- Fe₄Pt₃ (I4/mmm, #139): DFT (PBEsol) energy of formation -0.14 eV/atom
- As₂CrTi (Pmc2₁, #26): PET-OMat-S (machine-learned potential) energy of formation -0.52 eV/atom
- Ag6PNbS8 (P-4m2): MACE-MPA-0 (machine-learned potential) energy of formation -0.29 eV/atom
- Hf₄S₁₀Sn (C2/m, #12): BEEF-vdW (remark: doubtful: it includes the strain energy of another functional's geometry) energy of formation -1.37 eV/atom